DFT results

formula & space group & case & theory & remark & surface energy [J/m²] \\
\hline
(100) tetragonal Zr5Cu2Al surface & I4/mmm & 8.6 Å thick & HSEsol & doubtful: it includes the strain energy of another functional's geometry & 1.8 \\